Calculated properties

## Ce1 Ge1 O1 Se2 (P21/m)
DFT-r2SCAN results
N_5d(E_F) of Ce in states/(eV·Ce atom): 0.045
N_4f(E_F) of Ce in states/(eV·Ce atom): 2.79
N_4s(E_F) of Ge in states/(eV·Ge atom): 0.20
N_4p(E_F) of Ge in states/(eV·Ge atom): 0.13
N_2p(E_F) of O in states/(eV·O atom): 0.036
N_4p(E_F) of Se in states/(eV·Se atom): 0.27

## Hf3 Ir12 Sc1 (P4/mmm)
DFT-r2SCAN results
N_3d(E_F) of Sc in states/(eV·Sc atom): 0.55
N_5d(E_F) of Hf in states/(eV·Hf atom): 0.41
N_5d(E_F) of Ir in states/(eV·Ir atom): 0.80

## Fe6GaGe (P-6m2)
DFT-r2SCAN results
N_3d(E_F) of Fe in states/(eV·Fe atom): 0.51
N_4s(E_F) of Ga in states/(eV·Ga atom): 0.049
N_4p(E_F) of Ga in states/(eV·Ga atom): 0.27
N_4s(E_F) of Ge in states/(eV·Ge atom): 0.042
N_4p(E_F) of Ge in states/(eV·Ge atom): 0.33

## La2 Rh4 Sn3 Zn1 (P-4m2)
DFT-r2SCAN results
N_5d(E_F) of La in states/(eV·La atom): 0.95
N_4f(E_F) of La in states/(eV·La atom): 0.11
N_4d(E_F) of Rh in states/(eV·Rh atom): 0.56
N_3d(E_F) of Zn in states/(eV·Zn atom): 0.014
N_5s(E_F) of Sn in states/(eV·Sn atom): 0.042
N_5p(E_F) of Sn in states/(eV·Sn atom): 0.59

## Pd6CuIn5 (Immm)
DFT-r2SCAN results
N_4d(E_F) of Pd in states/(eV·Pd atom): 0.24
N_3d(E_F) of Cu in states/(eV·Cu atom): 0.14
N_5s(E_F) of In in states/(eV·In atom): 0.082
N_5p(E_F) of In in states/(eV·In atom): 0.36

## Co1 Fe2 Hf3 (P4/mmm)
DFT-r2SCAN results
N_5d(E_F) of Hf in states/(eV·Hf atom): 0.38
N_3d(E_F) of Fe in states/(eV·Fe atom): 0.34
N_3d(E_F) of Co in states/(eV·Co atom): 0.29

## B3 Ca1 F12 (P63/m)
DFT-r2SCAN results
N_3d(E_F) of Ca in states/(eV·Ca atom): 0.010
N_2p(E_F) of B in states/(eV·B atom): 0.003
N_2p(E_F) of F in states/(eV·F atom): 0.93

## N1 Sc2 Te1 (R-3m)
DFT-r2SCAN results
N_3d(E_F) of Sc in states/(eV·Sc atom): 1.04
N_2p(E_F) of N in states/(eV·N atom): 0.078
N_5s(E_F) of Te in states/(eV·Te atom): 0.011
N_5p(E_F) of Te in states/(eV·Te atom): 0.21